Simulation summary

With r2SCAN+rVV10, we obtain for a substrate-free HfO₂ film 6 cation layers thick, cut parallel to the (001) plane of the monoclinic P21/c crystal (2 O_ads (peroxide)/26 Å² on each face) (remark: not checked against measurements) a distance between cation planes 1 and 2, counting inward from the surface (average of top and bottom faces) of 2.619 Å, a distance between cation planes 2 and 3, counting inward from the surface (average of top and bottom faces) of 2.623 Å and a distance between cation planes 3 and 4, counting inward from the surface (average of top and bottom faces) of 2.619 Å.

With r2SCAN+rVV10, we obtain for a freestanding Hf₀.₅Zr₀.₅O₂ membrane with (110) faces and 8 cation layers, derived from the polar oIII polymorph (Pca2_1) (polar axis c, Hf and Zr in alternate planes, with 1 × (3 O replaced by 2 N) on each face per 37 Å² cell) (remark: not checked against measurements) a vertical distance from cation layer 1 to cation layer 2, counted from the face where the vacuum level is higher of 1.343 Å, a vertical distance from cation layer 2 to cation layer 3, counted from the face where the vacuum level is higher of 2.105 Å, a vertical distance from cation layer 3 to cation layer 4, counted from the face where the vacuum level is higher of 1.598 Å, a vertical distance from cation layer 4 to cation layer 5, counted from the face where the vacuum level is higher of 2.045 Å, a vertical distance from cation layer 5 to cation layer 6, counted from the face where the vacuum level is higher of 1.623 Å and a vertical distance from cation layer 6 to cation layer 7, counted from the face where the vacuum level is higher of 2.032 Å.

With r2SCAN+rVV10, we obtain for a substrate-free ZrO₂ film 8 cation layers thick, cut parallel to the (1̄01) plane of the monoclinic P21/c crystal (O → 2 F substitution, 1 per 35 Å² on each side) (remark: not checked against measurements) a distance between cation planes 1 and 2, counting inward from the surface (average of top and bottom faces) of 1.857 Å, a distance between cation planes 2 and 3, counting inward from the surface (average of top and bottom faces) of 2.064 Å, a distance between cation planes 3 and 4, counting inward from the surface (average of top and bottom faces) of 1.996 Å and a distance between cation planes 4 and 5, counting inward from the surface (average of top and bottom faces) of 1.988 Å.

With r2SCAN+rVV10, we obtain for a free-standing (11-20) film of 3 cation layers cut from wurtzite (P63mc) AlN (bare) (remark: not checked against measurements) a distance between cation planes 1 and 2, counting inward from the surface (average of top and bottom faces) of 1.398 Å.

With r2SCAN+rVV10, we obtain for a suspended 2-cation-layer-thick TiO₂ membrane cut parallel to the (112) plane of anatase (I41/amd) (bare surfaces) (remark: not checked against measurements; the film left that phase as it relaxed, and what it became depends on the search) a distance between cation planes 1 and 2, counting inward from the surface (average of top and bottom faces) of 1.884 Å.

Calculations on a freestanding (100)-oriented cubic fluorite CeO₂ (Fm-3m) film 3 cation layers thick (bare surfaces) with r2SCAN+rVV10 (remark: not checked against measurements) yield a distance between cation planes 1 and 2, counting inward from the surface (average of top and bottom faces) of 2.760 Å.